DFT-PBEsol run on Ag4Cu3Al (I4/mmm) finished: formation energy = 0.01 eV per atom
PET-OMat-S (machine-learned potential) run on Tl2PuCl6 (P-3m1, no. 164) finished: formation energy = -1.65 eV per atom
DFT-r2SCAN run on ScHf3C2Te2 (P3m1, no. 156) finished: formation energy = -1.01 eV per atom
DFT-r2SCAN run on PtTi4Al5 (P4/m, no. 83) finished: formation energy = -0.53 eV per atom
r2SCAN-L run on Hg2Be2SeTe3 (P3m1) finished: formation energy = -0.22 eV per atom
DFT-HSE06 run on L21 TiRu2Al finished: formation energy = -0.98 eV per atom
DFT-PBEsol run on ordered Hf0.25Zr0.75PtPd2 (I4/mmm, no. 139) finished: formation energy = -0.94 eV per atom
DFT-r2SCAN run on Mn2RuGaN (P4/mmm) finished: formation energy = -0.27 eV per atom
DFT-HSE06 run on Sb2GaP3 (Immm, no. 71) (remark: doubtful: it includes the strain energy of another functional's geometry) finished: formation energy = 0.13 eV per atom
WC run on TlICl6 (R-3m, no. 166) finished: formation energy = -0.46 eV per atom
WC run on Cs2KCoC6N6 (Fm-3m) (remark: doubtful: it includes the strain energy of another functional's geometry) finished: formation energy = -0.14 eV per atom
WC run on B6NP5 (Pmm2, no. 25) (remark: doubtful: it includes the strain energy of another functional's geometry) finished: formation energy = -0.44 eV per atom
MACE-MPA-0 (machine-learned potential) run on In5BP2As4 (P4mm, no. 99) finished: formation energy = 0.17 eV per atom
DFT-HSE06 run on TiSn3Se8 (P-3m1) (remark: doubtful: it includes the strain energy of another functional's geometry) finished: formation energy = -0.57 eV per atom
OFR2 run on CaFeAuSi2 (I-4m2, no. 119) (remark: not the ground state; doubtful: it includes the strain energy of another functional's geometry) finished: formation energy = -0.41 eV per atom
AM05 run on Rh5Co (P4/mmm, no. 123) (remark: doubtful: it includes the strain energy of another functional's geometry) finished: formation energy = 0.03 eV per atom